Simulation summary

formula; symmetry; system; method; result
BaZrTeO6(10-12); P-31c; -; DFT (r2SCAN); surface energy 0.81 J/m2
CaRh2O4; Pnma; start: r²SCAN; GW (G₀W₀@r²SCAN); calculated band gap 2.24 eV
Ca4MnO5; C2/m; -; PBEsol+U, on the structure from r²SCAN+U; electronic permittivity 4.04
BaZrO3; Imma; (100) surface; r²SCAN+rVV10; surface energy 1.53 J/m2